First-principles data

We ran EAM (force field) on the (111) surface plane of Ni-Ag compound NiAg3 in Pm-3m (6.8 Å film) and found that its surface energy is 1.01 J/m².
When the (11-20) surface of InGaAs2 in P3m1 (10.3 Å film) is calculated with PET-OMat-S (machine-learned potential), the surface energy is 0.39 J/m².
When the (001) surface of WMo2Si6 in C222 (19.7 Å film) is calculated with r2SCAN meta-GGA, the surface energy is 2.05 J/m².
We ran PBE+D3(BJ) on Cd2SSe (11-20) in R3m (4.2 Å film) (remark: doubtful: it includes the strain energy of another functional's geometry) and found that its surface energy is 0.51 J/m².